- (KrF2)(ClF5) in P212121: diffusion Monte Carlo on cohesion (with LDA's fixed nodes) cohesive energy by diffusion Monte Carlo 1.01 eV per atom
- I6N4O5Y4Zr4 in P-4m2, no. 115: diffusion Monte Carlo on cohesion (with LDA's fixed nodes) cohesive energy by diffusion Monte Carlo 6.14 eV per atom